amorphous InGaZnO$_{4}$, Zn atom (bonded to 4 O; 2.57 Å from the defect) at an O vacancy holding one H (charge +1; as H on metal; the missing O was bonded to 2 Ga and 2 Zn; nearest metals Zn at 1.7 Å, Ga at 1.7 Å, Ga at 2.3 Å, Zn at 2.6 Å and Zn at 3.6 Å) / LAK on r²SCAN geometries (remark: such values missed their lab check; a learned potential made the glass) / nuclear quadrupole coupling constant C_Q of ⁶⁷Zn -17.3 MHz